When Ga8Ho3Rh3 (Immm) is calculated with r²SCAN, the formation energy from the elements is -0.79 eV per atom.